Computed values

a freestanding (101)-oriented Hf0.5Zr0.5O2 thin film 8 cation layers thick, cut from the ferroelectric orthorhombic Pca2_1 phase (P along c, Hf and Zr ordered on alternate planes, F substituted for 2 O per 37 Å² on each face, 2 F per O removed) was studied in LDA on r²SCAN+rVV10 geometries (remark: not checked against measurements; it may have no barrier to the lower form; only metastable), where its vacuum level at the polarization's positive face minus that at its negative face equals -0.94 eV.